Simulation summary

Crystal  Case  Method  Remark  Core-level Hf 4f7/2 binding-energy shift (relative to the substrate's own line) [eV]
bare monoclinic HfO2(001)  surface Hf atom (bonded to 5 O, and to Cl of the adsorbate; 0.6 Å below the adsorbate-free surface's top heavy atom) beside intact adsorbed HfCl4, coverage 0.95 per nm²  PBEsol ΔSCF on r2SCAN+rVV10 geometries  its lab check passed, but had no case like this; the surface is metastable, as it has a lower form; partly dissociated, with a bond stretched by over 18%; a bond of the surface opens; less sure for a transition metal in a compound  0.21